orthorhombic Rb2AsPSe6 (space group Imm2) was studied in PBEsol (remark: doubtful: the cell and its end members may not have kept one structure), where its mixing energy relative to RbPSe3 and RbAsSe3 in the Immm structure equals 1.227 meV/atom.